Computed values

| Crystal | System | Functional | Remark | Result |
|---|---|---|---|---|
| amorphous SiO2 with 4.1 OH/nm² | band of the N-C stretch of CH3 bonded to N (mixed with the N-C stretch of CH2 bonded to C and N; C-C stretch of CH3 bonded to C; the 2nd highest in wavenumber of 3 such; 2 modes per cell) at the reacting site after the step O-H* + Hf(NEtMe)4 → O-Hf(NEtMe)3* + HNEtMe, 1.5 nm² per periodic cell | rev-vdW-DF2 | not checked against measurements; one small patch, and a learned potential made the glass; the product may have lower forms | infrared intensity (per cell, field normal to the surface) 34 km/mol |
| scission of the Si-N bond of Si(NH2)2(OH)-NHSiH3 (a Si3N4 model cluster) by OH⁻ in aqueous solution | 2 additional explicit H₂O, etchant at 1 mol L⁻¹, associative reaction path | PBE0-D3(BJ)/SMD//B3LYP-D4 | this method missed its lab check; ωB97M-V's Si-N barriers are far below those from measured etch rates | Gibbs energy barrier at 25 °C (largest rise from the reactants or any minimum reached first) 67.7 kJ/mol; log10 of the Eyring rate per bond in s⁻¹ (25 °C, 1 mol/L of etchant) 0.9 |
| amorphous InGaZnO4 with 6.9 OH/nm² | band of the W-O stretch of O bonded to Ga and W (mixed with the Ga-O stretch of O bonded to Ga and W; one mode per cell) at the reacting site before the step O-H* + O-WF5* → (O)2WF4* + HF (earlier: WF6 binds at O-H and loses F as HF), 1.2 nm² per periodic cell | rev-vdW-DF2 | such values missed their lab check in r2SCAN+rVV10; one small patch, and a learned potential made the glass | harmonic wavenumber 837 cm-1 |
| HCOOH* → COOH* + H* on Rh(211) precovered with 5.6 Cl/nm² | slab cell with a surface area of 1.07 nm² | r²SCAN+rVV10//rev-vdW-DF2 | not checked against measurements; the layer rearranges into a higher form than its reference, and a lower one may exist; the slab's lower magnetic state isn't used | reaction energy (each species adsorbed separately) -0.24 eV |